Computed values

When Al$_{3}$Zn$_{2}$Sb$_{3}$Te$_{2}$ (Imm2) is calculated with r2SCAN+rVV10, the ρ is 4.80 g/cm3, the decomposition energy (negative if stable) is 8 meV/atom and the cohesion energy is 3.15 eV/atom. When KGe$_{3}$P$_{3}$ (C2/m) is calculated with r2SCAN+rVV10, the ρ is 3.53 g/cm3, the decomposition energy (negative if stable) is 51 meV/atom and the cohesion energy is 3.60 eV/atom. We ran r2SCAN+rVV10 on GeNb$_{2}$Mo$_{2}$S$_{8}$ (P2$_{1}$/c) and found that its ρ is 4.73 g/cm3, its decomposition energy (negative if stable) is 19 meV/atom and its cohesion energy is 5.19 eV/atom. We ran DFT (r2SCAN) on WTa$_{2}$C$_{2}$ (Immm) and found that its ρ is 15.35 g/cm3, its decomposition energy (negative if stable) is 107 meV/atom, its cohesion energy is 8.27 eV/atom and its DOS at the Fermi level is 0.29 per eV per atom.